First-principles data

With r2SCAN meta-GGA, we obtain for a sheet of BiSbSeTe2 (remark: doubtful) an E_vac − E_CBM of 4.39 eV.
Calculations on a (010)-oriented gallium tantalate surface [Pnc2] (11.6 Å film) with HISS yield an E_vac − E_CBM of 4.10 eV.
With rev-vdW-DF2, we obtain for an isolated sheet of aluminum monotelluride [C2/m] (2 layers) an E_vac − E_CBM of 3.44 eV.
With r2SCAN+D3(BJ)-ATM, we obtain for an isolated sheet of Ga1 In1 Se1 Te1 [P3m1] (2 layers) (remark: doubtful) an E_vac − E_CBM of 4.94 eV.
Calculations on a (010)-oriented H1 O1 S1 Y1 surface [P2₁/m] (3.9 Å film) with HSE06 hybrid DFT yield an E_vac − E_CBM of 1.58 eV.
With TM, we obtain for a sheet of ZnPS3 [P-1] (2 layers) an E_vac − E_CBM of 3.19 eV.
With BLYP, we obtain for the (010) surface of AuGaTe3 [P-1] (19.2 Å film) an E_vac − E_CBM of 4.22 eV.
Calculations on the (100) surface of CsRbTlSb [Imm2] (9.2 Å film) with HSE06 hybrid DFT yield an E_vac − E_CBM of 1.54 eV.